{"compound": "monoclinic Ba2CaGa2P4", "space_group": "#12", "method": "HSE06", "theoretical Eg (direct) [eV]": 0.90, "theoretical electronic band gap Eg with SOC included [eV]": 0.85}
{"compound": "tetragonal LuBi2O4Cl", "space_group": "#123", "method": "r2SCAN with spin–orbit coupling", "valence-band spin-splitting energy [meV]": 0.00, "valence-band spin-splitting coefficient α [eV Å]": 0.00, "spin splitting of the conduction band [meV]": 0.00, "spin-splitting strength α in the conduction band [eV Å]": 0.00}
{"compound": "Sr3ScSn12", "space_group": "P4/mmm", "method": "r2SCAN", "remark": "metallic, and in good metals electrons carry most of the heat", "K/G": 2.02, "longitudinal acoustic velocity [km s⁻¹]": 3.49, "shear sound velocity [km s⁻¹]": 1.91, "average speed of sound [km s⁻¹]": 2.13, "Debye temp. [K]": 210, "amorphous limit of the lattice thermal conductivity [W/(m K)]": 0.45}
{"compound": "tetragonal Sc4Ir3Al", "space_group": "#123", "method": "r2SCAN", "imaginary dielectric function ε2 (interband only) at 3 eV": 9.8, "imaginary dielectric function ε2 (interband only) at 5 eV": 15}
{"compound": "Ni5Ir4Si4", "space_group": "I4/m", "method": "r2SCAN", "principal component of the electric field gradient at the silicon site [×10²¹ V/m²]": 2.79, "quadrupole asymmetry parameter for silicon": 0.10}
{"compound": "monoclinic K6H2ICl3", "space_group": "#12", "method": "r2SCAN+rVV10", "closest K–H contact distance [Å]": 2.91, "closest K–Cl contact distance [Å]": 3.00, "closest K–I contact distance [Å]": 3.30}
{"compound": "Ti6IrGa", "space_group": "Pm-3", "method": "r2SCAN", "optical dielectric constant (real part, 633 nm)": -4.6, "imaginary part of the dielectric function at 633 nm": 25}
{"compound": "V3O7(OH)", "space_group": "P21/m", "method": "r2SCAN+rVV10", "closest O–H contact distance [Å]": 0.97, "closest V–O contact distance [Å]": 1.57}